Calculated properties

N12 predicts that a Mg dopant on a Mn site (Mg_Mn) (site 1 of 2) in Co1 Mn2 O6 Ti1 [R3] (substituted fraction x = 1/8) (remark: doubtful) has a substitution energy of -2.15 eV. optB88-vdW predicts that a Cd dopant on a Ca site (Cd_Ca) in Ca3 N1 Tl1 [Pm-3m] (substituted fraction x = 1/24) (remark: doubtful: it includes the strain energy of another functional's geometry) has a substitution energy of 1.36 eV.